Li2CuSn (space group F-43m), (110) surface by r2SCAN meta-GGA → workfunction 4.00 eV
TiMoN2 (space group Pmmn) by r2SCAN meta-GGA → shear modulus G 216 GPa, Young's modulus 532 GPa